First-principles data

[r2SCAN ΔSCF] glassy InGaZnO₄, In atom (with a share of the trapped electrons; neighbours O at 2.09, 2.13, 2.18 and 2.42 Å; nearest metal Zn at 2.67 Å; 1.81 Å from the defect) at an O vacancy (charge 0; the missing O was bonded to 2 In, 1 Ga and 1 Zn; nearest metals In at 1.8 Å, Zn at 1.9 Å, Ga at 2.2 Å, In at 2.7 Å and Zn at 3.2 Å) (remark: not checked against measurements; a learned potential made the glass): In 3d core-level binding energy shift relative to the In average in the defect-free film = -0.92 eV